- Ag2GeHgSSe3 (Cm, #8), hydrogen in an interstitial position: r²SCAN+rVV10, against HSE06's band edges formation energy of H_i⁺ at the VBM 0.53 eV
- Re2Sc3Si3 (Cmcm, #63): r2SCAN shear elastic modulus 41 GPa, E-modulus 111 GPa
- O9ScTa3 (Pmc2_1, #26): r2SCAN mean atomic volume 12.4 A^3/atom
- IMgY4 (P-6m2, #187): r2SCAN maximum local magnetic moment 0.13 μB, volume magnetization μ0M 0.04 T, Fermi-level spin polarization magnitude 9 %, magnetic energy difference ΔE = E_other − EFM (lowest-energy other order) 25 meV per magnetic atom